formula & space group & case & theory & remark & result \\
\hline
alpha-aluminium oxide & R-3c, No. 167 & P(i), 1×10²⁰ cm⁻³ of defects in the +3 charge state, neglecting phonon-carrier scattering & r²SCAN + T-matrix and Boltzmann transport & this method missed its lab check on dopants that give free carriers; the defect's scattering is probably a little low & in-plane (⊥ c) lattice thermal conductivity at 300 K 27.0 W/m-K; κ_L ∥ c at 300 K 28.2 W/m-K \\
amorphous InGaZnO4 generated with a cooling rate of 270 K/ps & - & O atom (bonded to 3 In; 2.92 Å from the defect) at an O vacancy (charge +2; the missing O was bonded to 3 In; nearest metals In at 2.3 Å, In at 2.5 Å, In at 2.7 Å, In at 3.2 Å and Ga at 3.5 Å) & LAK on r²SCAN geometries & such values missed their lab check; a learned potential made the glass & ¹⁷O NMR quadrupolar coupling parameter C_Q 4.51 MHz \\
amorphous HfO2 with 6.7×10¹⁴ OH/cm² & - & reaction Hf(NMe2)4 → HfC8H24N4(H)* (in which the surface's O-H bond parts, with what it took from the surface in brackets; Hf(NMe2)4 = tetrakis(dimethylamido)hafnium) at a full inhibitor layer of (diethylamino)trimethylsilane (bound by SiMe3(NEt2) + H* → SiC3H9* + C4H11N; 2.5 per nm²), less one molecule per cell,, 1.19 nm² periodic slab model & rev-vdW-DF2//r²SCAN+rVV10 & not checked against measurements; one patch of a glass that a learned potential made & transition-state energy referenced to the reactants at infinite separation -0.51 eV; activation energy E_a referenced to the adsorbed state 0.39 eV; shift of the transition-state energy by the inhibitor, inhibited less uninhibited surface, each at its best site 1.36 eV \\
rhodium thermal ALD on the Rh(111) surface by alternating Rh(acac)(CO)2 and H2O2 pulses & - & doses: 10 Pa for 2 s then 100 Pa for 10 s, with 5 s purges, acac: acetylacetonate & a mean-field microkinetic model on r²SCAN+rVV10//rev-vdW-DF2 (worse than guessing on published processes) & this model missed its lab check; the model has no sink for the precursor's carbon, so any that stays limits growth; saturation is unsure, as dense layers rebuild the surface; the slab's lower magnetic state isn't used; unlimited, CVD-like growth from an endless supply of gas, with solid C favoured & net GPC (Rh, 400 °C) 20 atoms/nm² \\
gas-phase ion-pair formation e⁻ + GeH2(tBu) → GeH(tBu)⁺ + H⁻ + e⁻ & - & - & ωB97M-V//ωB97X-D3(BJ) & not checked against measurements & thermodynamic energy threshold E_thr at 0 K 9.35 eV \\
bare W(110) & - & reaction ZrCp(NMe2)3 → C11H22N3Zr* + H* (by C-H scission; ZrCp(NMe2)3 = (cyclopentadienyl)tris(dimethylamido)zirconium), 1.13 nm² cell, gas at 10 Pa & transition-state theory on rev-vdW-DF2//r²SCAN+rVV10 & this method missed its lab check on sticking probabilities; crowded by its periodic images; the adsorbed molecule has a nearly broken bond & Arrhenius activation energy for reaction from the adsorbed state (250 °C) 0.70 eV; log10 of the first-order rate constant for reaction of the adsorbed species, in s⁻¹, at 250 °C 4.1 \\
β-trisilicon tetranitride & - & Mg(Si), charge 0, spin 1, about Cs symmetry, nucleus: N with 3 Si at 1.72 to 1.74 Å, 5.58 Å from the atom with the most spin, mean of 2 alike & HSE06 hybrid DFT & - & atomic p spin population ρ_p (PAW sphere) 0.023 electrons \\
Mo(NH2)2⁺ + NH2 dissociation channel of isolated Mo(NH2)3⁺ & - & - & ωB97M-V//ωB97X-D3(BJ) & not checked against measurements & dissociation energy (T = 0 K) 3.70 eV \\
RuAl & Pm-3m & Cu migration by the vacancy mechanism, on Ru's site, paired with a vacancy of Ru & r2SCAN meta-GGA & not checked against measurements; an upper bound; activation energies built on it missed their lab check & migration barrier in all three dimensions 2.36 eV; energy of the highest solute–vacancy exchange transition state above the lowest-energy solute–vacancy pair 1.85 eV \\
AlH2(dmap) adsorbed on Al-terminated θ-CuAl2(001) & - & dmap: 1-dimethylamino-2-propoxide & optB88-vdW//rev-vdW-DF2 & the same calculation in rev-vdW-DF2 missed its lab check & adsorption energy, with more negative values meaning stronger binding -2.30 eV; formation energy (reference states: Al(s), CH4(g), H2O(g), NH3(g), H2(g)) 1.16 eV \\
ZrO2 + 3.12 at.% Ba (cation basis), orthorhombic Pbca, antipolar, with 1.56% of O sites empty to balance the dopant charge & - & polar-phase (001) in-plane lattice, ε_∥ = -3%, this phase in its lowest-energy epitaxial orientation, single quasirandom Zr31BaO63 supercell & DFT (PBEsol) & not checked against measurements & calculated electronic band gap (counting any defect levels) 3.71 eV \\
gas-phase reaction Sn(NMe2)2 → SnH(NMe2) + MeN=CH2 & - & - & transition-state theory on CCSD(T)//PBE0-D3(BJ) & not checked against measurements & log10 of the high-pressure-limit rate constant in s⁻¹ at 200 °C -2.4; log10 of the high-pressure-limit rate constant in s⁻¹ at 300 °C 0.4; log10 of the high-pressure-limit rate constant in s⁻¹ at 400 °C 2.4 \\